1. Al5Ge (Cmmm), neutral vacancy on the Ge sublattice, supercell size: 36 atoms, chemical potential limit: Ge-rich: LDA (remark: doubtful: it includes the strain energy of another functional's geometry) formation energy E_f 0.35 eV
2. Ti2PtNiSi2 (R3m), neutral Si vacancy (4-fold site), 24-atom cell, from the pure elements: r2SCAN formation energy E_f 3.99 eV
3. Zr4IrGa (P4/mcc), neutral Zr vacancy, 24-atom cell, from the pure elements: r²SCAN+SOC (remark: doubtful: it includes the strain energy of another functional's geometry) formation energy E_f 3.03 eV
4. Zr2Br5Cl (Amm2), neutral vacancy on the Cl sublattice, vs. pure elements, 32 atoms/cell: r2SCAN (remark: doubtful: it includes the strain energy of another functional's geometry) formation energy E_f 4.40 eV
5. SnGe8Si3 (Pmm2), neutral vacancy on the Si sublattice (site 2 of 3), vs. pure elements, 24 atoms/cell: SOGGA11 formation energy E_f 2.17 eV
6. Ti4Cr2C3N3 (P3m1), neutral Ti-on-Cr antisite (next to 3 C and 3 N), vs. pure elements, 48 atoms/cell: PBEsol formation energy E_f -2.57 eV
7. HfTiSi2O8 (P3), neutral vacancy on the O sublattice (site 3 of 4), vs. pure elements, 36 atoms/cell: PBEsol formation energy E_f 5.83 eV
8. InGa6P4As3 (Cm), neutral vacancy on the P sublattice (site 2 of 4), vs. pure elements, 42 atoms/cell: N12 (remark: doubtful: it includes the strain energy of another functional's geometry) formation energy E_f 3.57 eV